Computed values

[DFT-HSE06] tetragonal perovskite PbTiO₃, Ce at the Pb position (remark: not checked against measurements): ZPL position for electron capture by a center of charge +2 = 2.26 eV, reorganisation energy λ for electron capture by a centre of charge +2 = 1.14 eV, mean phonon energy ħω for electron capture at q = +2 = 65 meV, lower limit on the Huang–Rhys factor for electron capture by a center of charge +2 = 17.6, classical nonradiative multiphonon (NMP) barrier for electron capture in charge state +2 = 0.27 eV, vertical emission energy for radiative electron capture by the +2 state = 1.12 eV
[DFT-HSE06] tetragonal BaTiO3 [P4mm], interstitial Pt (remark: the perfect host is probably unstable at 0 K; a lower state may be missing; this method missed its lab check on levels): ZPL position for electron capture by a center of charge +3 = 2.85 eV, reorganisation energy λ for electron capture by a centre of charge +3 = 1.02 eV, mean phonon energy ħω for electron capture at q = +3 = 77 meV, lower limit on the Huang–Rhys factor for electron capture by a center of charge +3 = 13.3, classical nonradiative multiphonon (NMP) barrier for electron capture in charge state +3 = 0.81 eV, vertical emission energy for radiative electron capture by the +3 state = 1.82 eV
[r2SCAN with HSE06 band edges] zinc-blende CdS [F-43m], interstitial Pd (remark: a lower state may be missing): ZPL position for electron capture by a center of charge +1 = 1.15 eV, reorganisation energy λ for electron capture by a centre of charge +1 = 0.35 eV, mean phonon energy ħω for electron capture at q = +1 = 26 meV, lower limit on the Huang–Rhys factor for electron capture by a center of charge +1 = 13.6, classical nonradiative multiphonon (NMP) barrier for electron capture in charge state +1 = 0.46 eV, PL FWHM (300 K, electron capture, initial charge +1) = 0.33 eV
[r2SCAN+rVV10 with HSE06 band edges] Ge4SeS3 [P-1, No. 2], Cr_i, alloy with an ordered atomic arrangement (remark: a lower state may be missing): zero-phonon energy for hole capture at a centre of charge 0 = 0.99 eV